Relaxed structures from a DFT study of the reaction HCl* → Cl* + H* on Al/Rh-terminated RhAl(110) precovered with 8.9 O per nm²

They can include metastable forms and reference structures, such as a clean host or a free molecule. Learned potentials proposed many of the starting structures, and made any amorphous part.

A slab (Al32O9Rh32), relaxed in rev-vdW-DF2 with the first 32 atoms held:
73
Lattice="10.3569 0 0 -3.4523 9.7646 0 0 0 22.5" pbc="T T F"
Rh 0.863 1.221 6
Al 3.452 1.221 6
Rh 6.042 1.221 6
Al 8.631 1.221 6
Al 0 3.662 6
Rh 2.589 3.662 6
Al 5.178 3.662 6
Rh 7.768 3.662 6
Rh -0.863 6.103 6
Al 1.726 6.103 6
Rh 4.315 6.103 6
Al 6.905 6.103 6
Al -1.726 8.544 6
Rh 0.863 8.544 6
Al 3.452 8.544 6
Rh 6.042 8.544 6
Al 0 0 8.114
Rh 2.589 0 8.114
Al 5.178 0 8.114
Rh 7.768 0 8.114
Rh -0.863 2.441 8.114
Al 1.726 2.441 8.114
Rh 4.315 2.441 8.114
Al 6.905 2.441 8.114
Al -1.726 4.882 8.114
Rh 0.863 4.882 8.114
Al 3.452 4.882 8.114
Rh 6.042 4.882 8.114
Rh -2.589 7.324 8.114
Al 0 7.324 8.114
Rh 2.589 7.324 8.114
Al 5.179 7.324 8.114
Rh 0.866 1.221 10.209
Al 3.451 1.222 10.226
Rh 6.024 1.246 10.177
Al 8.628 1.216 10.197
Al -0.001 3.662 10.205
Rh 2.589 3.66 10.212
Al 5.178 3.662 10.233
Rh 7.766 3.664 10.212
Rh -0.867 6.103 10.209
Al 1.729 6.107 10.197
Rh 4.333 6.079 10.177
Al 6.906 6.101 10.226
Al -1.727 8.545 10.232
Al 3.451 8.545 10.163
Rh 6.071 8.535 10.178
Rh 0.833 8.553 10.178
Rh 9.485 2.424 12.125
Rh 0.871 4.9 12.125
Rh 2.612 7.357 12.076
Rh 4.292 9.731 12.077
Rh 2.596 0.012 12.157
Rh 4.309 2.43 12.159
Rh 6.047 4.894 12.158
Rh 7.761 7.311 12.157
Al 1.728 2.445 12.59
Al 6.876 2.36 12.642
Al 8.628 4.878 12.59
Al 3.48 4.964 12.641
Al 0.07 7.384 12.639
Al 6.834 9.704 12.642
O 0.676 1.319 13.496
O 7.938 3.506 13.505
O 2.413 3.822 13.504
O -0.677 6.006 13.495
O 5.654 1.494 13.642
O 4.699 5.833 13.641
Al 4.814 7.585 13.637
O 6.431 8.268 13.649
O 0.478 8.819 13.646
Al 2.093 9.506 13.638
O 3.455 8.548 14.243
